Simulation summary

compound; space group; theory; result; experiment
Rb₄ZnO₃; Cc; PBE; "ρ 3.85 g cm⁻³; decomposition energy (negative if stable) 26 meV per atom; cohesive energy of the solid 2.84 eV atom⁻¹"; -
hexagonal GeSb4Te7; P-3m1; rev-vdW-DF2; "ρ 6.34 g cm⁻³; decomposition energy (negative if stable) -7 meV per atom"; density = 6.503 g/cm³ (trigonal, calculated from lattice parameters)
LiCuFe₂S₄; Fmm2; r2SCAN; "ρ 3.20 g cm⁻³; cohesive energy of the solid 4.01 eV atom⁻¹"; -
Ba₂ThSb₄; C2/m; r2SCAN; "ρ 6.02 g cm⁻³; cohesive energy of the solid 3.88 eV atom⁻¹; total density of states (TDOS) at E_F 0.354 per eV per atom"; -
Th₃Ni₂PtP₄; I4̄2d; r2SCAN; "ρ 9.81 g cm⁻³; decomposition energy (negative if stable) 144 meV per atom; cohesive energy of the solid 5.86 eV atom⁻¹"; -
Ag2MgF8; C2/m; r2SCAN; "ρ 4.53 g cm⁻³; cohesive energy of the solid 3.20 eV atom⁻¹"; -
GeClF₃; Cmc2₁; r2SCAN+D4; "ρ 2.87 g cm⁻³; decomposition energy (negative if stable) 19 meV per atom"; -
NaV₂H₇; Cmcm; PBE; "ρ 3.19 g cm⁻³; decomposition energy (negative if stable) 49 meV per atom; cohesive energy of the solid 2.89 eV atom⁻¹; total density of states (TDOS) at E_F 0.32 per eV per atom"; -
orthorhombic Sb₂Se₃; Pnma; r2SCAN+D4; "ρ 5.68 g cm⁻³; decomposition energy (negative if stable) -52 meV per atom"; density = 5.81 g/cm³ (orthorhombic)
Ca2N; R-3m; r2SCAN; "ρ 2.17 g cm⁻³; decomposition energy (negative if stable) -80 meV per atom; cohesive energy of the solid 3.88 eV atom⁻¹; total density of states (TDOS) at E_F 0.26 per eV per atom"; -
CuNb₂O₆; P2₁/c; r2SCAN; "ρ 5.55 g cm⁻³; decomposition energy (negative if stable) 31 meV per atom; cohesive energy of the solid 6.14 eV atom⁻¹"; CuNb2O6 (phase not stated): density = 5.6 g/cm³
KH₄BO₄; I4̄; r2SCAN; "ρ 2.02 g cm⁻³; decomposition energy (negative if stable) 8 meV per atom; cohesive energy of the solid 4.41 eV atom⁻¹"; -
RaBr₂; Pnma; PBE; "ρ 5.63 g cm⁻³; cohesive energy of the solid 3.56 eV atom⁻¹"; density = 5.79 g/cm³ (orthorhombic, 298 K)
Rb₅Nb₄VO₁₅; P1; r2SCAN+rVV10; "ρ 4.71 g cm⁻³; cohesive energy of the solid 5.85 eV atom⁻¹"; -
PdI₃Cl; Cc; r2SCAN+rVV10; "ρ 5.57 g cm⁻³; cohesive energy of the solid 2.27 eV atom⁻¹"; -
AuVF₆; P2/m; r2SCAN+U; "ρ 4.57 g cm⁻³; decomposition energy (negative if stable) 80 meV per atom"; -
NaBaI3; Cmcm; r2SCAN; "ρ 4.45 g cm⁻³; decomposition energy (negative if stable) 1 meV per atom; cohesive energy of the solid 3.22 eV atom⁻¹"; -
Lu₂O₂(SO₄); C2/c; r2SCAN; "ρ 7.87 g cm⁻³; decomposition energy (negative if stable) -12 meV per atom; cohesive energy of the solid 6.07 eV atom⁻¹"; -
Hg₂GeTe₄; I4̄2m; r2SCAN+rVV10; "ρ 7.10 g cm⁻³; decomposition energy (negative if stable) 90 meV per atom; cohesive energy of the solid 2.26 eV atom⁻¹"; -
MnWO₄; I4₁/a; r2SCAN+U; "ρ 7.25 g cm⁻³; decomposition energy (negative if stable) 78 meV per atom"; MnWO4 (huebnerite, P2/c): density = 7.228 g/cm³ (X-ray density)
TiVCl4; P2/m; r2SCAN+U+rVV10; "ρ 3.00 g cm⁻³; decomposition energy (negative if stable) 1 meV per atom"; -
AlAsO₃; R3̄; r2SCAN+rVV10; "ρ 4.04 g cm⁻³; decomposition energy (negative if stable) -3 meV per atom; cohesive energy of the solid 5.41 eV atom⁻¹"; -
CaCo₄B; P6/mmm; r2SCAN; "ρ 6.30 g cm⁻³; decomposition energy (negative if stable) 118 meV per atom; cohesive energy of the solid 4.57 eV atom⁻¹; total density of states (TDOS) at E_F 1.06 per eV per atom"; -
SrMnO₂; P3₁21; r2SCAN+U; "ρ 4.54 g cm⁻³; decomposition energy (negative if stable) 60 meV per atom"; -